alpha-alumina [#167], Cl<sub>O</sub>-N<sub>O</sub>, charge +1, spin 1/2, about C1 symmetry, nucleus: Al with 4 O at 1.75 to 2.13 Å, 1 N at 2.02 Å and 1 Cl at 2.15 Å, 2.02 Å from the atom with the most spin by DFT-HSE06 (remark: the isotropic part lacks core polarization) -> principal ²⁷Al hyperfine coupling of smallest magnitude -1.01 MHz, aluminum-27 A-tensor principal value ranked second by magnitude -1.25 MHz, ²⁷Al principal hyperfine constant A<sub>ii</sub> (largest in magnitude) 7.56 MHz
wurtzite AlN [P63mc], C on N's site next to Zr on Al's site, charge -1, spin 1/2, about Cs symmetry, nucleus: Al with 4 N at 1.87 to 1.93 Å, 2.91 Å from the atom with the most spin, mean of 2 alike by DFT-HSE06 (remark: the isotropic part lacks core polarization) -> principal ²⁷Al hyperfine coupling of smallest magnitude 2.35 MHz, aluminum-27 A-tensor principal value ranked second by magnitude -4.20 MHz, ²⁷Al principal hyperfine constant A<sub>ii</sub> (largest in magnitude) -5.09 MHz